We ran r2SCAN+rVV10 on VCuP$_{2}$S$_{6}$ in P1 and found that its largest atomic moment is 1.73 μB, its magnetisation is 0.12 T and its lead of parallel spins over the best other order is 3.3 meV per magnetic atom. When SnMnF$_{4}$ in Cmc2$_{1}$ is calculated with r2SCAN+U, the computed least direct gap is 3.93 eV. We ran r2SCAN on LaBaF$_{5}$ in P4/nmm and found that its bulk modulus is 85 GPa. We ran a photovoltaic cell's simulation (drift-diffusion, with HSE06's gap and AMSET on r2SCAN's bands) on Ge3Se2S in P3m1 (light: sun, lifetime: 1, gap: HSE06, bands: semilocal) and found that its cell efficiency in sunlight is 0.5 %, its open-circuit voltage in sunlight is 0.04 V, its short-circuit current per watt in sunlight is 468 mA/W and its fill factor in sunlight is 30 %.